Formula & Symmetry & Case & Functional & Theoretical band gap [eV] & measured \\
\hline
SnS$_2$ & #33 & - & DFT-LDA & 1.64 & SnS2 (CdI2 type, P-3m1): band gap = 2.21 eV (single crystal, 300 K, indirect, allowed transitions, optical absorption) \\
MgHg$_3$S$_2$SeTe & #8 & - & hybrid DFT (HSE06) & 0.46 & - \\
BaCaCdSe$_3$ & #63 & - & hybrid DFT (HSE06) & 2.75 & - \\
Ba$_4$GeP & #123 & applied [110]–[001] shear of +1.8% & HISS & 0.00 & - \\